Simulation summary

Q: What does r2SCAN meta-GGA give for a neutral Ba vacancy (14-fold site) in Ba5Pd2Bi (Fmmm) (32-atom cell) (remark: doubtful: the average over energy may be far from the value at the Fermi level itself, and can even change the other way)?
A: The density of states within about 0.4 eV of the Fermi level is 0.778 states/eV per atom.

Task: estimate the HSE06+D3 result for monoclinic Hf2S2Se4Ti (C2/m).
Answer: mean spacing of the layers 6.181 Å

Task: estimate the HSE06 hybrid DFT result for the tetragonal Ca3La4(101) surface (I4/mmm) (3.7 Å film) (remark: doubtful: the cells may differ in a second way, such as a distortion that only some of them made, so their differences needn't come from the stated change).
Answer: density of states within about 0.2 eV of the Fermi level 1.050 states/eV per atom

Q: What does PET-OMat-S (machine-learned potential) give for Ga4AlP5 (R3m) (remark: without LO-TO splitting)?
A: The highest zone-center phonon is 442 cm-1.

Q: What does DFT (PBEsol) give for cubic FeRhTaZn (F-43m)?
A: The bulk modulus is 240 GPa.

Task: estimate the r²SCAN+SOC result for a Li dopant on a Si site (Li_Si) in orthorhombic Ir2Si (Pnma) (1 in 8).
Answer: density of states within about 0.4 eV of the Fermi level 0.462 states/eV per atom

Q: What does HSE06 hybrid DFT give for the rhombohedral GaLa2Te(11-20) surface (R-3m) (6.5 Å film)?
A: The work function is 2.74 eV.

Q: What does r²SCAN+D3(BJ) give for Nb3Mo9S6AsSe17 (P31m)?
A: The density of states within about 0.4 eV of the Fermi level is 0.319 states/eV per atom.

Task: estimate the r2SCAN meta-GGA result for monoclinic C2N2Ti3V (Cm).
Answer: density of states within about 0.2 eV of the Fermi level 0.416 states/eV per atom

Task: estimate the AM05 result for CaAsP (Pm).
Answer: calculated band gap 0.00 eV

Q: What does HSE06 hybrid DFT give for rhombohedral C2Ga13 (R-3m)?
A: The formation energy is 0.18 eV/atom.

Q: What does r²SCAN+D3(BJ) give for a sheet of TiSn3S8 (P2/m) (2 layers)?
A: The electron affinity is 5.98 eV.